First-principles data

unsupported 4-cation-layer HfO2 (001) slab cleaved from the tetragonal P42/nmc phase, indexed with a = 3.6 Å, b = 3.6 Å, c = 5.2 Å, no adsorbates / r2SCAN+rVV10 (remark: not checked against measurements; it may have no barrier to the lower form; only metastable) / mean cation Bader charge in cation layer 1 (counted from the surface, mean of both faces): 2.59 e / mean cation Bader charge in cation layer 2 (counted from the surface, mean of both faces): 2.65 e
a free-standing (01-12) film of 8 cation layers cut from α (corundum, R-3c) Al2O3, indexed on a 4.8 × 4.8 × 13.0 Å cell, with 1 H2O taken up on each face per 24 Å² cell / r2SCAN+rVV10 (remark: not checked against measurements) / mean cation Bader charge in cation layer 1 (counted from the surface, mean of both faces): 2.51 e / mean cation Bader charge in cation layer 2 (counted from the surface, mean of both faces): 2.52 e / mean cation Bader charge in cation layer 3 (counted from the surface, mean of both faces): 2.52 e / mean cation Bader charge in cation layer 4 (counted from the surface, mean of both faces): 2.52 e
a free-standing (111) film of 3 cation layers cut from polar orthorhombic (Pca21) Hf0.5Zr0.5O2, polar axis c, Hf and Zr in alternate planes, with 4 × (O replaced by 2 F) on each face per 45 Å² cell / r2SCAN+rVV10 (remark: not checked against measurements; it may have no barrier to the lower form; only metastable) / mean cation Bader charge in cation layer 1 (counted from the polarization's positive face): 2.74 e / mean cation Bader charge in cation layer 2 (counted from the polarization's positive face): 2.67 e / mean cation Bader charge in cation layer 3 (counted from the polarization's positive face): 2.75 e
free-standing ZrO2 slab (parent phase: polar orthorhombic Pca21, orientation: (100), cation layers: 6), c-axis polarization, 2 HF added to each side of the slab, in-plane cell area 26 Å² / r2SCAN+rVV10 (remark: not checked against measurements) / mean cation Bader charge in cation layer 1 (counted from the surface, mean of both faces): 2.73 e / mean cation Bader charge in cation layer 2 (counted from the surface, mean of both faces): 2.68 e / mean cation Bader charge in cation layer 3 (counted from the surface, mean of both faces): 2.68 e
a free-standing (001) film of 6 cation layers cut from β (C2/m) Ga2O3, indexed on a 12.2 × 3.0 × 5.8 Å cell, 2×1 cell, with 2 × (O replaced by NH) on each face per 37 Å² cell / r2SCAN+rVV10 (remark: not checked against measurements) / mean cation Bader charge in cation layer 1 (counted from the surface, mean of both faces): 1.81 e / mean cation Bader charge in cation layer 2 (counted from the surface, mean of both faces): 1.94 e / mean cation Bader charge in cation layer 3 (counted from the surface, mean of both faces): 1.95 e
free-standing slab model of the anatase (I41/amd) TiO2 (001) surface containing 6 cation layers, 2×2 cell, with 1 × (3 O replaced by 2 N) on each face per 57 Å² cell / r2SCAN+rVV10 (remark: not checked against measurements) / mean cation Bader charge in cation layer 1 (counted from the surface, mean of both faces): 2.19 e / mean cation Bader charge in cation layer 2 (counted from the surface, mean of both faces): 2.29 e / mean cation Bader charge in cation layer 3 (counted from the surface, mean of both faces): 2.36 e
a free-standing (0001) film of 4 cation layers cut from layered hexagonal (P63/mmc) ZnO, indexed on a 3.4 × 3.4 × 4.4 Å cell, bare / r2SCAN+rVV10 (remark: not checked against measurements) / mean cation Bader charge in cation layer 1 (counted from the surface, mean of both faces): 1.27 e / mean cation Bader charge in cation layer 2 (counted from the surface, mean of both faces): 1.29 e
a free-standing (100) film of 6 cation layers cut from body-centred tetragonal (P42/mnm) AlN, indexed on a 5.3 × 5.3 × 3.1 Å cell, bare / r2SCAN+rVV10 (remark: not checked against measurements) / mean cation Bader charge in cation layer 1 (counted from the surface, mean of both faces): 2.39 e / mean cation Bader charge in cation layer 2 (counted from the surface, mean of both faces): 2.42 e / mean cation Bader charge in cation layer 3 (counted from the surface, mean of both faces): 2.42 e